Computed values

Formula & Space group & Method & Remark & Magnetic moment [μB per atom] \\
\hline
Ba-Mg-Ag compound BaMg$_{2}$Ag$_{3}$ & Cmcm, orthorhombic & DFT (r2SCAN) & - & 0.0 \\
lithium zinc tin sulfide (Li$_{2}$ZnSnS$_{4}$) & I-42m, tetragonal & HSE06+D3 & - & 0.0 \\
weberite-type Ho$_{3}$TaO$_{7}$ & - & hybrid DFT (HSE06) & 4f moments left out & 0.0 \\
Cd8Si8Sb15N & C2 & HSEsol & - & 0.0 \\